Task: estimate the HSE06 ΔSCF result for a Si atom (bonded to 3 O at 1.60 to 1.66 Å and 1 C at 2.03 Å; 1.2 Å from the defect's centre; 1.1 Å into the amorphous SiO2 from the interface at the C face (000-1) of 4H-SiC) at an O vacancy (charge 0; 0.7 Å into the amorphous SiO2 from the interface at the C face (000-1) of 4H-SiC) in a stack of SiO2 on the polar faces of 4H-SiC (remark: atoms' shifts narrowly missed their lab check; one small model of the interface; the frozen core made Si's shifts 12% too large in test molecules; includes this model's interface dipole).
Answer: Si 2p core-level shift relative to the mean binding energy inside defect-free 4H-SiC 1.97 eV